Computed values

Calculations on Ar hopping between interstitial positions in tantalum heminitride (P-31m, trigonal) (rate-limiting transition state for 3D diffusion, Ar with 4 Ta and 3 N neighbors) with r²SCAN (remark: rough, from a coarse k-mesh) yield a relaxation volume ΔV_rel of 22.0 Å³.
Calculations on the Si(Ga)–Zn(Ga) center in 3C-gallium monophosphide (ground-state configuration in each charge state) with r²SCAN (remark: not checked against measurements) yield a relaxation volume in charge state 0 of -4.8 Å³, a (dE_f/dε_∥)_min over orientations, (001) biaxial strain, tension positive, q = 0 of 27 meV/%, a maximum dE_f/dε over defect orientations for biaxial tensile strain in the (001) plane, charge state 0 of 32 meV/%, a minimum ∂E_form/∂ε over orientations, uniaxial tension along [110] with lateral relaxation, charge state 0 of 13 meV/% and a strain sensitivity of the defect formation energy under [110] uniaxial tensile stress, signed maximum over orientations (q = 0) of 15 meV/%.
With DD-r2SCAN, we obtain for the C(N)–C(N) center in wurtzite aluminium nitride (ground-state configuration in each charge state) (remark: not checked against measurements) a relaxation volume in charge state 0 of 5.5 Å³, a dE_f/dε for biaxial strain in the (001) plane, tension positive, q = 0 of -251 meV/%, a minimum ∂E_form/∂ε over orientations, uniaxial tension along [100] with lateral relaxation, charge state 0 of -106 meV/% and a strain sensitivity of the defect formation energy under [100] uniaxial tensile stress, signed maximum over orientations (q = 0) of -81 meV/%.
Calculations on the In(Ge)–V(Ge) center in diamond-cubic germanium (Fd-3m, cubic) (ground-state configuration in each charge state) with HSE yield a relaxation volume in charge state 0 of -16.3 Å³, a (dE_f/dε_∥)_min over orientations, (001) biaxial strain, tension positive, q = 0 of 78 meV/%, a maximum dE_f/dε over defect orientations for biaxial tensile strain in the (001) plane, charge state 0 of 105 meV/%, a minimum ∂E_form/∂ε over orientations, uniaxial tension along [110] with lateral relaxation, charge state 0 of -25 meV/% and a strain sensitivity of the defect formation energy under [110] uniaxial tensile stress, signed maximum over orientations (q = 0) of 102 meV/%.
With r²SCAN, we obtain for substitutional vanadium on the Ga site in CuAu-I ordered InGaAs2 (ordered alloy, ground-state structure in each charge state) (remark: not checked against measurements) a relaxation volume in charge state 0 of 0.9 Å³, a dE_f/dε for biaxial strain in the (001) plane, tension positive, q = 0 of -18 meV/% and a ∂E_f/∂ε under uniaxial stress along [100] (tetragonal cell, tensile ε positive), q = 0 of -9 meV/%.
Calculations on the F(N)–Fe(Ga) center in wurtzite gallium mononitride (ground-state configuration in each charge state) with DD-r2SCAN (remark: not checked against measurements) yield a trace of the relaxation volume tensor for q = +2, E_F at the VBM of 7.0 Å³, a V_rel (q = +2, E_F = CBM) of 19.1 Å³, a strain derivative of the defect formation energy, dE_f/dε, for biaxial tension in the (001) plane, q = +2, E_F at the VBM of -211 meV/%, a strain sensitivity of the defect formation energy under [100] uniaxial tensile stress, signed minimum over orientations (q = +2, Fermi level at VBM) of -73 meV/% and a max. dE_f/dε over orientations (uniaxial stress ∥ [100], tensile ε > 0, q = +2, E_F = E_VBM) of -68 meV/%.
With DD-r2SCAN, we obtain for Sr on Hf's site next to Ta on Hf's site in HfO2 (Pca21) (in its lowest form at each charge) (remark: not checked against measurements) a trace of the relaxation volume tensor for q = -1, E_F at the VBM of 10.8 Å³, a V_rel (q = -1, E_F = CBM) of 9.0 Å³, a strain derivative of the defect formation energy, dE_f/dε, for biaxial tension in the (001) plane, q = -1, E_F at the VBM of -206 meV/% and a rate of change of formation energy with axial tensile strain, stress applied along [100] only, charge -1, electron chemical potential at the valence band maximum of -44 meV/%.
With r²SCAN, we obtain for the La(Al)–V(Al) center in zinc-blende aluminium arsenide (F-43m, cubic) (ground-state configuration along the migration path) (remark: not checked against measurements) a trace of the relaxation volume tensor for q = -3, E_F at the VBM of 11.6 Å³ and a V_rel (q = -3, E_F = CBM) of 21.0 Å³.
With r²SCAN, we obtain for the Al(Zn)–V(Zn) center in sphalerite zinc monoselenide (ground-state configuration in each charge state) (remark: not checked against measurements) a relaxation volume in charge state 0 of -10.9 Å³, a (dE_f/dε_∥)_min over orientations, (001) biaxial strain, tension positive, q = 0 of 8 meV/%, a maximum dE_f/dε over defect orientations for biaxial tensile strain in the (001) plane, charge state 0 of 51 meV/%, a minimum ∂E_form/∂ε over orientations, uniaxial tension along [110] with lateral relaxation, charge state 0 of 4 meV/% and a strain sensitivity of the defect formation energy under [110] uniaxial tensile stress, signed maximum over orientations (q = 0) of 40 meV/%.
With HSE, we obtain for Na on Zn's site next to Si on Zn's site in wurtzite ZnO (P63mc) (in its lowest form at each charge) (remark: not checked against measurements) a trace of the relaxation volume tensor for q = +1, E_F at the VBM of 3.3 Å³, a V_rel (q = +1, E_F = CBM) of 5.9 Å³, a strain derivative of the defect formation energy, dE_f/dε, for biaxial tension in the (001) plane, q = +1, E_F at the VBM of -69 meV/%, a strain sensitivity of the defect formation energy under [100] uniaxial tensile stress, signed minimum over orientations (q = +1, Fermi level at VBM) of -35 meV/% and a max. dE_f/dε over orientations (uniaxial stress ∥ [100], tensile ε > 0, q = +1, E_F = E_VBM) of -8 meV/%.
Calculations on the B(C)–Sn(C) center in diamond (carbon) (ground-state configuration in each charge state) with DD-r2SCAN yield a trace of the relaxation volume tensor for q = +1, E_F at the VBM of 16.7 Å³, a V_rel (q = +1, E_F = CBM) of 17.5 Å³, a strain derivative of the defect formation energy, dE_f/dε, for biaxial tension in the (001) plane, q = +1, E_F at the VBM of -871 meV/%, a strain sensitivity of the defect formation energy under [110] uniaxial tensile stress, signed minimum over orientations (q = +1, Fermi level at VBM) of -503 meV/% and a max. dE_f/dε over orientations (uniaxial stress ∥ [110], tensile ε > 0, q = +1, E_F = E_VBM) of -360 meV/%.
With HSE, we obtain for the C(O)–S(O) center in α-quartz silicon(IV) oxide (ground-state configuration in each charge state) (remark: not checked against measurements) a trace of the relaxation volume tensor for q = +1, E_F at the VBM of -1.0 Å³ and a V_rel (q = +1, E_F = CBM) of 15.9 Å³.
Calculations on N on O's site next to Ti on Hf's site in HfZrO4 (Pc) (an ordered alloy, in its lowest form at each charge) with HSE (remark: not checked against measurements) yield a trace of the relaxation volume tensor for q = +1, E_F at the VBM of -1.1 Å³, a V_rel (q = +1, E_F = CBM) of 0.7 Å³, a strain derivative of the defect formation energy, dE_f/dε, for biaxial tension in the (001) plane, q = +1, E_F at the VBM of 58 meV/% and a rate of change of formation energy with axial tensile strain, stress applied along [100] only, charge +1, electron chemical potential at the valence band maximum of 43 meV/%.
With HSE, we obtain for the Be(B)–V(B) center in boron nitride (F-43m, cubic) (ground-state configuration in each charge state) (remark: the pair may not be bound; not checked against measurements) a trace of the relaxation volume tensor for q = -2, E_F at the VBM of 4.8 Å³, a V_rel (q = -2, E_F = CBM) of 3.7 Å³, a minimum dE_f/dε over defect orientations for biaxial tensile strain in the (001) plane, q = -2, E_F at the VBM of -234 meV/%, a largest (most positive) strain derivative of the formation energy among defect orientations, (001) biaxial tension, charge state -2, Fermi level at the valence band maximum of -137 meV/%, a strain sensitivity of the defect formation energy under [110] uniaxial tensile stress, signed minimum over orientations (q = -2, Fermi level at VBM) of -159 meV/% and a max. dE_f/dε over orientations (uniaxial stress ∥ [110], tensile ε > 0, q = -2, E_F = E_VBM) of -52 meV/%.
With DD-r2SCAN, we obtain for the As(Si)–N(i) center in 4H-carborundum (ground-state configuration in each charge state) (remark: the pair may not be bound; not checked against measurements) a trace of the relaxation volume tensor for q = +2, E_F at the VBM of 12.7 Å³, a V_rel (q = +2, E_F = CBM) of 13.6 Å³, a strain derivative of the defect formation energy, dE_f/dε, for biaxial tension in the (001) plane, q = +2, E_F at the VBM of -420 meV/%, a strain sensitivity of the defect formation energy under [100] uniaxial tensile stress, signed minimum over orientations (q = +2, Fermi level at VBM) of -217 meV/% and a max. dE_f/dε over orientations (uniaxial stress ∥ [100], tensile ε > 0, q = +2, E_F = E_VBM) of -72 meV/%.
With r²SCAN, we obtain for Pt on Si's site next to interstitial Li in diamond cubic Si (Fd-3m) (in its lowest form at each charge) (remark: the spin is unsure) a trace of the relaxation volume tensor for q = -1, E_F at the VBM of 4.8 Å³, a V_rel (q = -1, E_F = CBM) of 7.7 Å³, a minimum dE_f/dε over defect orientations for biaxial tensile strain in the (001) plane, q = -1, E_F at the VBM of -69 meV/%, a largest (most positive) strain derivative of the formation energy among defect orientations, (001) biaxial tension, charge state -1, Fermi level at the valence band maximum of -21 meV/%, a strain sensitivity of the defect formation energy under [110] uniaxial tensile stress, signed minimum over orientations (q = -1, Fermi level at VBM) of -72 meV/% and a max. dE_f/dε over orientations (uniaxial stress ∥ [110], tensile ε > 0, q = -1, E_F = E_VBM) of 7 meV/%.